DFT results

Compound, Space group, System, Theory, Remark, Result, lab value
(100)-oriented tetragonal zircon bismuth vanadium tetraoxide surface, I4₁/amd, t_film = 3.7 Å, SG4, doubtful: it includes the strain energy of another functional's geometry, surface energy 0.34 J/m2, -
Sn₃GaIn₁₂, P4/mmm, "V_In⁰ defect (site 5 of 5), 32-atom host supercell, chemical potentials taken from the elemental phases", DFT-LDA, doubtful: it includes the strain energy of another functional's geometry, formation energy 0.45 eV, -
AgHg2GaTe4, I-42m, "Cu substituting for Hg, 1 in 8", HSE, "doubtful: a missing or small moment may come from starting with too little spin, or none", computed gap between filled and empty levels 0.000 eV, -
Ge3Si7C2, Cm, -, HSE, -, density of states within about 0.4 eV of the Fermi level 0.023 states/eV per atom, -
Al₅RhLa, P4/mmm, -, HSE12s, -, density of states within about 0.4 eV of the Fermi level 0.234 states/eV per atom, -
aluminum(III) oxide, Pm, "N_O defect (site 8 of 9), site fraction 1/18", evGW0@r2SCAN, doubtful, computed widest gap near the Fermi level 4.704 eV, "undoped Al2O3 (α, R-3c): band gap 8.8 eV (300 K)"
WUN₄, P4/mmm, -, OFR2, -, density of states within about 0.4 eV of the Fermi level 0.402 states/eV per atom, -
SnBi₂O₅, Cmc2₁, -, AM05, doubtful: it includes the strain energy of another functional's geometry, formation energy -1.20 eV/atom, -
IrAsTe, P213, "(001) surface, 6.2 Å film", HISS, doubtful: it includes the strain energy of another functional's geometry, surface energy 1.22 J/m2, -
Fe2CoPt3, P4/mmm, -, optPBE-vdW, -, density of states within about 0.4 eV of the Fermi level 0.937 states/eV per atom; spin polarisation near the Fermi level -40.17 %; largest spin moment on one atom 2.791 μB, -
(110)-oriented Zn₂AuTi surface, Fm-3m, t_film = 6.6 Å, r²SCAN, -, surface energy 1.36 J/m2, -
Ba2In7Al, P-4m2, -, r2SCAN+D3(BJ), -, density of states within about 0.4 eV of the Fermi level 0.260 states/eV per atom, -
MgCuP, P63/mmc, -, DFT-LDA, -, formation energy -0.43 eV/atom, -
(001)-oriented AlTi₂ surface, Pnma, t_film = 12.6 Å, r²SCAN, -, surface energy 2.03 J/m2, -
(110)-oriented MoV₂Ti surface, F-43m, t_film = 4.3 Å, r²SCAN, -, mean distance to the nearest neighbour 2.415 Å; distance between the film's outermost nuclei 2.387 Å; shortest distance between two atoms 2.331 Å, -
La2Rh3CuAl4, P-4m2, "Pt substituting for Rh (4-fold site), 1 in 12", GGA-PBEsol, -, substitution energy -0.60 eV, -